1. second transition state in the aqueous oxidation of the Si-Si bond of SiH2(OH)-SiH3 (a cluster model of silicon) by H2O2 with F⁻, 3 further explicit waters, etchant at 1 mol/L, its parts already together, multistep oxidation; at this point: 2 H transfers: B3LYP-D4/C-PCM Si-Si distance (bond to the leaving group) 2.374 Å, magnitude of the imaginary frequency 354 cm-1
2. third transition state in the aqueous cleavage of the Si-Si bond of SiH(OH)2-SiH3 (a cluster model of silicon) by water (helped by NH3), 3 further explicit waters, etchant at 1 mol/L, associative path; at this point: Si-Si breaks: B3LYP-D4/C-PCM Si-Si distance (bond to the leaving group) 2.972 Å, magnitude of the imaginary frequency 153 cm-1
3. the second transition state in the aqueous oxidation of the Si-Si bond of SiH3-SiH3 (a cluster model of silicon) by H2O2, 6 further explicit waters, etchant at 1 mol/L, multistep oxidation; at this point: Si-O forms, Si-Si breaks, O-O breaks and 2 H transfers: B3LYP-D4/C-PCM Si-Si distance (bond to the leaving group) 2.467 Å, magnitude of the imaginary frequency 564 cm-1
4. first intermediate in the aqueous cleavage of the Si-Si bond of SiH3-SiH3 (a cluster model of silicon) by OH⁻, 1 further explicit water, etchant at 1 mol/L, associative path; at this point: adduct: B3LYP-D4/C-PCM Si-Si distance (bond to the leaving group) 2.357 Å, Si-O distance (new bond) 1.863 Å, angle between the new bond and the bond to the leaving group 96 degrees
5. second intermediate (Int2) in aqueous HF2⁻ cleavage of the Si-Si bond in the SiH(SiH3)2-SiH3 silicon cluster model, 6 further explicit waters, etchant at 1 mol/L, associative path; at this point: with the bond broken and a new group on the center: B3LYP-D4/C-PCM Si-Si distance (bond to the leaving group) 3.497 Å, Si-F distance (new bond) 1.681 Å, angle between the new bond and the bond to the leaving group 163 degrees
6. the first transition state in the aqueous oxidation of the Si-Si bond of SiH(SiH3)2-SiH3 (a cluster model of silicon) by HO2⁻, 4 further explicit waters, etchant at 1 mol/L, multistep oxidation; at this point: Si-O forms: B3LYP-D4/C-PCM Si-Si distance (bond to the leaving group) 2.335 Å, magnitude of the imaginary frequency 38 cm-1
7. the second intermediate in the aqueous cleavage of the Si-Si bond of Si(OH)3-SiH2CH3 (a cluster model of carbon-doped silicon) by F⁻, 3 further explicit waters, etchant at 1 mol/L, associative path; at this point: with the bond broken and a new group on the center: B3LYP-D4/C-PCM Si-Si distance (bond to the leaving group) 4.175 Å, Si-F distance (new bond) 1.618 Å, angle between the new bond and the bond to the leaving group 149 degrees
8. the first transition state in the aqueous oxidation of the Si-Si bond of SiH2-Si on an edge of a ten-atom cage cut from silicon and capped with H, as on a (100) face (a cluster model of silicon) by H2O2 with F⁻, 3 further explicit waters, etchant at 1 mol/L, its parts already together, multistep oxidation; at this point: Si-O forms and 2 H transfers: B3LYP-D4/C-PCM Si-Si distance (bond to the leaving group) 2.428 Å, magnitude of the imaginary frequency 341 cm-1, Si-O distance (forming bond) 2.205 Å, angle between the forming bond and the bond to the leaving group 176 degrees
9. intermediate in the aqueous oxidation of the Si-Si bond of SiH(OH)2-SiH3 (a cluster model of silicon) by H2O2 with F⁻, 3 further explicit waters, etchant at 1 mol/L, its parts already together, multistep oxidation; at this point: adduct: B3LYP-D4/C-PCM Si-Si distance (bond to the leaving group) 2.364 Å
10. second intermediate formed when F⁻ cleaves the Si-Si bond of SiF3-SiH2OH (cluster model of silicon) in water, 3 further explicit waters, etchant at 1 mol/L, associative path; at this point: with the bond broken and a new group on the center: B3LYP-D4/C-PCM Si-Si distance (bond to the leaving group) 4.921 Å, Si-O distance (new bond) 1.661 Å, angle between the new bond and the bond to the leaving group 35 degrees
11. second transition state in the aqueous cleavage of the Si-Si bond of SiF3-SiH3 (a cluster model of silicon) by OH⁻ with N(CH3)4⁺, 3 further explicit waters, etchant at 1 mol/L, its parts already together, associative path; at this point: Si-Si breaks: B3LYP-D4/C-PCM Si-Si distance (bond to the leaving group) 3.326 Å, magnitude of the imaginary frequency 116 cm-1